DFT results

Calculations on gaseous ZrCpBr3 (name: tribromo(cyclopentadienyl)zirconium) with ωB97X-D3(BJ) yield a net atomic charge of zirconium in the Hirshfeld scheme of 0.46 e, a q_Hirshfeld(Cp) of 0.10 e and a Hirshfeld (stockholder) charge of each Br atom of -0.18 e. With ωB97X-D3(BJ), we obtain for gaseous Zr(SMe)4⁺ (doublet, cation of: tetrakis(methanethiolato)zirconium) a net atomic charge of zirconium in the Hirshfeld scheme of 0.52 e, a least positive Hirshfeld charge on one methanethiolato ligand of 0.07 e, a most positive Hirshfeld charge on one methanethiolato ligand of 0.18 e, a Hirshfeld spin density on Zr of 0.00, a lowest Hirshfeld spin population on one methanethiolato ligand of 0.00 and a highest Hirshfeld spin population on one methanethiolato ligand of 0.52. Calculations on gaseous ZrCl3(NHMe) (name: trichloro(methylamido)zirconium) with ωB97X-D3(BJ) yield a net atomic charge of zirconium in the Hirshfeld scheme of 0.65 e, a lowest net atomic charge on Cl from Hirshfeld population analysis of -0.20 e, a most positive chlorine Hirshfeld atomic charge of -0.19 e and a Hirshfeld charge on the methylamido ligand of -0.06 e. Calculations on gaseous Zr(OEt)4 (name: tetraethoxozirconium) with ωB97X-D3(BJ) yield a net atomic charge of zirconium in the Hirshfeld scheme of 0.84 e and a Hirshfeld charge on each ethoxo ligand of -0.21 e. With ωB97X-D3(BJ), we obtain for gaseous ZrCp(OH)⁺ (doublet, cation of: (cyclopentadienyl)(hydroxo)zirconium) a net atomic charge of zirconium in the Hirshfeld scheme of 0.96 e, a q_Hirshfeld(Cp) of 0.20 e, a hydroxo ligand Hirshfeld charge q(OH) of -0.16 e, a Hirshfeld spin density on Zr of 0.88, a cyclopentadienyl ligand spin population from Hirshfeld analysis of 0.12 and an OH ligand Hirshfeld spin population of 0.01. With ωB97X-D3(BJ), we obtain for gaseous ZrMe4 (name: tetramethylzirconium) a net atomic charge of zirconium in the Hirshfeld scheme of 0.77 e and a net Hirshfeld charge of each methyl (CH3) ligand of -0.19 e.